| Crystal | System | Theory | Remark | Result |
|---|---|---|---|---|
| bare Cu(111) | inhibitor layer of chlorotrimethylsilane (bound by SiMe3Cl → SiC3H9* + Cl*), 1.48 nm² cell | r2SCAN+rVV10 | this method missed its lab check on layers' densities and losses; this layer may not form | coverage-dependent reaction energy per added molecule (0 to 0.7 molecules per nm²) -1.02 eV; coverage-dependent reaction energy per added molecule (0.7 to 1.3 molecules per nm²) -1.11 eV; coverage-dependent reaction energy per added molecule (1.3 to 2 molecules per nm²) -1.22 eV; coverage-dependent reaction energy per added molecule (2 to 2.7 molecules per nm²) 0.89 eV |
| bare tungsten(110) | inhibitor layer of 2,2,6,6-tetramethyl-3,5-heptanedione (enol) (bound by Hthd → C11H19O2* + ½ H2), surface cell area 1.48 nm² | RPBE//r2SCAN+rVV10 | r2SCAN+rVV10 missed its lab check on layers' densities and losses; this form may be reached only by further steps | coverage-dependent reaction energy per added molecule (0 to 0.7 molecules per nm²) -0.48 eV; coverage-dependent reaction energy per added molecule (0.7 to 1.3 molecules per nm²) -0.21 eV; coverage-dependent reaction energy per added molecule (1.3 to 2 molecules per nm²) 3.49 eV |